We ran r²SCAN+U on YbMnP2O8 [#2] and found that its formation energy is -2.71 eV/atom.
We ran r²SCAN+rVV10 on NpY3Li3Te8 [#166] and found that its electron mass (in the ab plane) is 3.1 m_e and its electron mass (along c) is 26 m_e.